DFT results

[PBEsol] HfO2: polar orthorhombic HfO2 with 1 La and 1 Zr added, and 2 Hf and 1 O removed, in charge state −2, structure 65fd58: energy from the start = -0.33 eV
[r2SCAN] MgCu3 (Pmmn): density = 6.86 g/cm³, energy above competing phases = 57 meV/atom, cohesive energy = 3.39 eV/atom, states at Fermi level = 0.26 per eV per atom